{"formula": "reduced-density amorphous InGaZnO4 (ρ = 5.53 g cm⁻³)", "case": "O atom (of a hydroxyl; neighbours Zn at 2.09 Å (which has 4 O), Ga at 2.11 Å (5 O), In at 2.15 Å (5 O); H at 0.993 Å; 0.99 Å from the defect) at interstitial H (charge +1; as a hydroxyl; nearest metals Zn at 2.5 Å, In at 2.6 Å, Zn at 2.6 Å, Ga at 2.7 Å and Zn at 2.9 Å), broadening of 1 eV, energy axis shifted so the ZnO peak matches experiment", "xc": "r²SCAN with half a core hole", "remark": "such values missed their lab check; a learned potential made the glass; the structure isn't a minimum in HSE06; includes a lasting rearrangement of the glass", "onset of the O K-edge absorption (where the cross-section reaches 0.25 Mb) [eV]": 533.42, "centroid of the O K-edge absorption (over 528 to 548 eV) [eV]": 540.15, "peak energy of the O K-edge absorption (1st of 3 peaks) [eV]": 534.9, "peak energy of the O K-edge absorption (2nd of 3 peaks) [eV]": 539.1, "peak energy of the O K-edge absorption (3rd of 3 peaks) [eV]": 541.5}